self-diffusion in bulk Ru; r²SCAN (remark: this method missed its lab check); migration barrier of the Ru vacancy 2.38 eV; migration barrier of the Ru self-interstitial 0.00 eV